Simulation summary

[DFT-PBE] W2MoSi6 (Fmmm), neutral Si vacancy (next to 3 Mo, 5 Si and 2 W), 27-atom cell: average nearest-neighbor outward relaxation at the defect site = -0.002 Å, maximum atomic displacement in the host lattice = 0.124 Å
[HSE06@PBE] MgCdS2 (No. 156), (11-20) slab, 10.2 Å slab: theoretical band gap Eg = 3.32 eV
[PET-OMAD-S (machine-learned potential)] HfZr2TiN2 (No. 38): lowest zone-center optical phonon frequency (negative if imaginary) = -87.03 1/cm
[hybrid DFT (HSE06)] Ge3SSeTe (No. 156), (11-20) slab, 4.0 Å slab: theoretical band gap Eg = 1.49 eV
[DFT-PBEsol] ScHf2ZrN (No. 63): alloy formation enthalpy from the Cmcm parent compounds ScZr3N and ScHf3N = -14.27 meV atom⁻¹
[PET-OMat-S+D3(BJ) (machine-learned potential)] BiSbSeTe2 (R3m): E_f = -0.25 eV/atom
[DFT-PBE] HfSiC2 (No. 156), point defect Al_Si (site 2 of 2), 1 of 8 replaced: ΔE_sub = 0.94 eV
[DFT-PBEsol] Mn2CuAl (No. 47), (110) slab, 8.6 Å slab: net magnetic moment μ = 1.46 μB per atom
[r2SCAN+D3(BJ)-ATM] Si3C (No. 44), point defect B_Si (site 1 of 3), x_B = 3.33%: mean density of states in a window of roughly ±0.4 eV centred on EF = 0.092 states/eV per atom
[TPSS] WMo3Se2Te6 (No. 25), point defect Bi_Mo (next to 6 Te), 1 of 6 replaced: theoretical E_LUMO − E_HOMO = 0.000 eV
[DFT-PBEsol] VMoN2 (P-6m2): cell parameter a = 2.827 Å, c lattice constant = 5.244 Å, mass density = 8.002 g/cm^3, mean NN distance = 2.082 Å, minimum interatomic distance = 2.070 Å
[rSCAN] Ti2SiGe (No. 12), point defect In_Si, x_In = 25%: mean density of states in a window of roughly ±0.4 eV centred on EF = 0.596 states/eV per atom
[r2SCAN+D3(BJ)] trigonal Te, point defect Cu_i^×, pure-element reservoirs, 27-atom supercell (remark: doubtful: it includes the strain energy of another functional's geometry): defect formation energy = 1.06 eV
[DFT (r2SCAN)] Ga2AsSb (No. 156), (11-20) slab, 4.2 Å slab: electron affinity (EA) = 3.75 eV
[DFT-PBE] LaYNi2C4 (Pmm2), neutral Y vacancy, 32-atom cell, from the pure elements: defect formation energy = 2.94 eV
[DFT-PBEsol] epsilon-TaN (No. 189), (10-10) slab, 16.5 Å slab: mean density of states in a window of roughly ±0.2 eV centred on EF = 0.238 states/eV per atom